We ran hybrid DFT (HSE06) on F_O in low-density a-InGaZnO4 (5.53 g/cm³) (first shell of the O site before the defect is introduced: Ga at 1.90 Å, In at 2.25, 2.25 and 2.32 Å) (remark: a learned potential made the glass; not checked against measurements; one site in one model; includes a lasting rearrangement of the glass; a lower form of another sort isn't counted) and found that its transition level below conduction band (+1/-1) is -0.92 eV.